Computed values

Hf$_7$Sr$_2$O$_{16}$ in R$\bar{3}$ | HSE06 | theoretical bandgap energy 6.14 eV
As$_2$Te$_2$Se in R$\bar{3}$m | HSE06 | theoretical bandgap energy 0.75 eV; vs expt.: As2Te2Se (amorphous): optical gap = 0.89 eV (optical absorption edge)
CuAlSiSe4 in I-4 | HSE06 | theoretical bandgap energy 2.14 eV
Fe$_2$SiO$_4$ (ferrous orthosilicate) in Pnma | HSE06 | theoretical bandgap energy 3.13 eV
TlLaP2Se6 in P21/c | HSE06 | theoretical bandgap energy 2.71 eV
Na$_2$CaP$_2$O$_7$ (sodium calcium pyrophosphate) in P$\bar{1}$ | HSE06 | theoretical bandgap energy 6.92 eV
Bi$_2$La$_3$S in P$\bar{3}$m1 | r²SCAN | theoretical bandgap energy 0.00 eV
TiZr$_3$O$_8$ in I$\bar{4}$2m | r²SCAN+rVV10 | theoretical bandgap energy 3.87 eV
Sn$_4$In$_7$Cd$_4$CrAs$_{16}$ in I$\bar{4}$ | HSE06 | theoretical bandgap energy 0.00 eV
Ca$_2$SrP$_2$ in P$\bar{3}$m1 | an optimally tuned hybrid with spin-orbit coupling | theoretical bandgap energy 2.73 eV
SnGeO4 in I41md | r²SCAN | theoretical bandgap energy 1.85 eV
NiHg$_2$Cs$_2$Br$_8$ in C2/m | r²SCAN+rVV10 | theoretical bandgap energy 0.96 eV
SnPd$_6$SbTe in I4mm | r²SCAN | theoretical bandgap energy 0.00 eV
In3SbO7 in Cmcm, start: r²SCAN | GW (G₀W₀@r²SCAN) | theoretical bandgap energy 2.59 eV
MgMnTe2 in Pna21 | HSE06 | theoretical bandgap energy 3.30 eV
Cd$_2$MgO$_3$ in P$\bar{3}$m1 | HSE06 | theoretical bandgap energy 2.09 eV
AcAgOSe in P4/nmm | HSE06 | theoretical bandgap energy 1.93 eV
arsenopyrite iron sulfarsenide | G0W0 with spin-orbit coupling | theoretical bandgap energy 0.89 eV; vs expt.: band gap = 0.78 eV
AgCaP in P$\bar{6}$2m | HSE06 | theoretical bandgap energy 0.16 eV
SrCu2GeSe4 in Ama2 | HSE06 | theoretical bandgap energy 1.69 eV
AlCaSiO$_4$F in C2/c, start: r²SCAN | GW (G₀W₀@r²SCAN) | theoretical bandgap energy 8.85 eV
In$_2$CdGeAs$_4$ in I$\bar{4}$2m | HSEsol | theoretical bandgap energy 0.47 eV
WCaSrBaO$_6$ in Pc | HSE06 | theoretical bandgap energy 4.54 eV
CrW in Cmmm | r²SCAN | theoretical bandgap energy 0.00 eV